First-principles data

## 4H-silicon carbide, Al-vacancy pair (Al_Si–V_C), 4H polytype, charge -2, spin 1/2, on the hexagonal site of Si and the quasi-cubic site of C, about Cs symmetry, nucleus: C with 3 Si at 1.84 to 1.86 Å and 1 Al at 2.05 Å, 3.57 Å from the atom with the most spin, mean of 2 alike
hybrid DFT (HSE06) results
¹³C hyperfine A-tensor eigenvalue closest to zero: 9.98 MHz
intermediate-magnitude principal value of the ¹³C hyperfine tensor: 10.3 MHz
¹³C hyperfine tensor eigenvalue with the largest absolute value: 15.8 MHz
core-polarization correction to the ¹³C Fermi-contact hyperfine coupling: -1.68 MHz